Calculations on Ge4STe3 [Pm] (+0.75% biaxial strain in the (001) plane) with HSE06@PBE (remark: doubtful: the k-points may have missed a band edge, or a crossing of bands) yield a calculated band gap Eg of 0.74 eV.

With HSE06@PBE, we obtain for Sn4S2TeSe [Pm] (+2.4% biaxial strain in the (001) plane) (remark: doubtful: the step to a band edge, which was taken from another method's bands, may not hold here) a calculated band gap Eg of 1.20 eV.

With PBE+SOC, we obtain for orthorhombic GeSi5 [Imm2, #44] a calculated band gap Eg of 0.52 eV.

With DFT (LDA), we obtain for rhombohedral GaIn3S2Se2 [R3m, #160] (-1.5% biaxial strain in the (0001) plane, other dimensions held) a calculated band gap Eg of 0.67 eV.

Calculations on orthorhombic GaPt2Sb [Pmn21, #31] with DFT-PBEsol yield a calculated band gap Eg of 0.00 eV.

Calculations on SnGeO4 [Pmn21] (-1% biaxial strain in the (010) plane) with HSE06@PBE yield a calculated band gap Eg of 2.48 eV.

With DFT-HSE06, we obtain for monoclinic Ga2N6ScY3 [Cm, #8] (on the lattice of ScGa2In3N6) a calculated band gap Eg of 3.28 eV.

Calculations on orthorhombic C4HfNbTa2 [Pmm2, #25] with MS2 yield a calculated band gap Eg of 0.00 eV.

Calculations on orthorhombic Co2GeSi [Pmn21, #31] with RPBE yield a calculated band gap Eg of 0.00 eV.

Calculations on orthorhombic CdF4Zn [Cmmm, #65] with HSE06@PBE yield a calculated band gap Eg of 5.30 eV.

Calculations on tetragonal CdHgI4 [P-4m2, #115] (-1.5% biaxial strain in the (001) plane) with r2SCAN+rVV10 yield a calculated band gap Eg of 1.84 eV.

Calculations on orthorhombic BN [Fmm2, #42] with GW (G0W0 from PBE) yield a calculated band gap Eg of 4.92 eV. Experiment gives BN (hexagonal, P63/mmc) a band gap of 6.5 eV (approximate).

With DFT-PBE, we obtain for tetragonal KLaO6Zr2 [P4/mmm, #123] a calculated band gap Eg of 3.09 eV.

Calculations on rhombohedral LiO2Sb [R-3m, #166] with DFT-PBE yield a calculated band gap Eg of 0.53 eV.

With DFT (LDA), we obtain for orthorhombic B4N3P [Imm2, #44] a calculated band gap Eg of 1.19 eV.

Calculations on trigonal Se (+2.4% biaxial strain in the (0001) plane, other dimensions held) with DFT (LDA) yield a calculated band gap Eg of 0.39 eV. In the lab, unstrained Se (hexagonal, P3121) shows a band gap of 1.74 eV (300 K).

Calculations on monoclinic MnO7Sb2Zn [C2, #5] (+1.6% uniaxial strain along [010], other dimensions held) with DFT (LDA) yield a calculated band gap Eg of 0.00 eV.

With DFT-PBE, we obtain for monoclinic Mg2O5Zn3 [Cm, #8] (+2.4% biaxial strain in the (001) plane, other dimensions held) a calculated band gap Eg of 1.64 eV. When Zn0.6Mg0.4O (alloy, wurtzite, P63mc) is measured, the optical gap is 4.35 eV (film, 298 K, direct-gap plot, excitonic edge, barrier layer, optical transmittance).

With DFT-HSE06, we obtain for monoclinic H4KN2Rb [Pm, #6] (+0.75% uniaxial strain along [100]) a calculated band gap Eg of 3.68 eV.

Calculations on C14 Ru2Sc with SCAN yield a calculated band gap Eg of 0.00 eV. Measurements on Ru2Sc (P63/mmc) find a band gap of 0 eV (C14, a metal, no gap).

Calculations on trigonal Mg2O3Zn [P-3m1, #164] (+2.4% biaxial strain in the (0001) plane, other dimensions held) with PBEsol+U yield a calculated band gap Eg of 3.08 eV.

Calculations on hexagonal AsCuNa [P63/mmc, #194] (on the lattice of NaAgAs) with WC yield a calculated band gap Eg of 0.00 eV.

With DFT-HSE06, we obtain for rhombohedral AlInN2 [R3m, #160] (on the lattice of InGaN2) a calculated band gap Eg of 1.79 eV. When Al0.5In0.5N (alloy, wurtzite, P63mc) is measured, the optical gap is 2.56 eV (film, sputtered on sapphire, degenerate n-type 10^20-10^21 cm-3, Burstein-Moss shifted).

With DFT-PBE, we obtain for monoclinic AlGaIn2N4 [Pc, #7] (+1.6% biaxial strain in the (001) plane) a calculated band gap Eg of 0.60 eV.